{"formula": "Rb2HfTeO6", "sg": "Fm-3m", "xc": "r²SCAN, with polar phonons by Feynman's polaron", "large-polaron mass m_pol (electrons) [mₑ]": 0.603, "phonon-renormalized hole mass (Fröhlich polaron) [mₑ]": 4.940}
{"formula": "lanthanum oxysulfate", "sg": "C2/c, no. 15", "xc": "r²SCAN, with polar phonons by Feynman's polaron", "large-polaron mass m_pol (electrons) [mₑ]": 5.302}